* the gas-phase dissociation CHF=CH → CHF + CH, parent molecule: 2-fluorovinyl radical: CCSD(T)//ωB97X-D3(BJ) (remark: not checked against measurements) bond dissociation energy at 0 K 6.27 eV
* the gas-phase dissociation GeMe3(SiMe3) → GeMe2(SiMe3) + CH3: r2SCAN-D4//ωB97X-D3(BJ) (remark: not checked against measurements) bond dissociation energy at 0 K 2.99 eV
* gas-phase dissociation Rh(EtCp)2 → Rh(EtCp) + EtCp: PBE0-D3(BJ)//ωB97X-D3(BJ) (remark: not checked against measurements) bond dissociation energy at 0 K 3.78 eV
* O atom loss from gaseous InOCl to form InCl: PBE0-D3(BJ)//ωB97X-D3(BJ) (remark: not checked against measurements) bond dissociation energy at 0 K 2.07 eV
* gas-phase dissociation SiH(NHMe) → SiH + NHMe: CCSD(T)//ωB97X-D3(BJ) (remark: not checked against measurements) bond dissociation energy at 0 K 4.32 eV
* I atom loss from gaseous SiFClI to form SiFCl: PBE0-D3(BJ)//ωB97X-D3(BJ) (remark: not checked against measurements) bond dissociation energy at 0 K 1.52 eV
* gas-phase dissociation ZnH(OtBu) → Zn(OtBu) + H: ωB97M-V//ωB97X-D3(BJ) (remark: not checked against measurements) bond dissociation energy at 0 K 3.49 eV
* gas-phase dissociation Me2NNH2 → (CH3)2NNH + H, parent molecule: 1,1-dimethylhydrazine: r2SCAN-D4//ωB97X-D3(BJ) (remark: not checked against measurements) bond dissociation energy at 0 K 3.16 eV
* reaction Pt(CO)2(PH3)(g) → Pt(CO)(PH3)(g) + CO(g): B2GP-PLYP-D3(BJ)//ωB97X-D3(BJ) (remark: not checked against measurements) bond dissociation energy at 0 K 1.06 eV
* gas-phase dissociation EtSH → CH3CHSH + H, parent molecule: ethanethiol: r2SCAN-D4//ωB97X-D3(BJ) (remark: not checked against measurements) bond dissociation energy at 0 K 3.71 eV
* the gas-phase dissociation GeH2Me → GeHMe + H: PBE0-D3(BJ)//ωB97X-D3(BJ) (remark: not checked against measurements) bond dissociation energy at 0 K 2.39 eV
* the gas-phase dissociation SiHClI → SiHI + Cl: CCSD(T)//ωB97X-D3(BJ) (remark: not checked against measurements) bond dissociation energy at 0 K 3.25 eV
* gas-phase dissociation GaMe3(CO) → GaMe3 + CO: B2GP-PLYP-D3(BJ)//ωB97X-D3(BJ) (remark: not checked against measurements) bond dissociation energy at 0 K 0.19 eV
* H atom loss from gaseous MnH2 to form MnH: CCSD(T)//ωB97X-D3(BJ) (remark: not checked against measurements; a ground state's spin is unsure) bond dissociation energy at 0 K 2.99 eV
* O atom loss from gaseous TeO2Br to form TeOBr: ωB97M-V//ωB97X-D3(BJ) (remark: not checked against measurements) bond dissociation energy at 0 K 2.28 eV
* reaction CoH(CO)3(g) → CoH(CO)2(g) + CO(g): B2GP-PLYP-D3(BJ)//ωB97X-D3(BJ) (remark: not checked against measurements; the double hybrid and the other functionals disagree) bond dissociation energy at 0 K 2.54 eV